Simulation summary

We ran DFT-PBEsol on Zr3NiGe2Si2 (Pmm2, #25) (at 10 GPa) and found that its calculated energy band gap is 0.0 eV.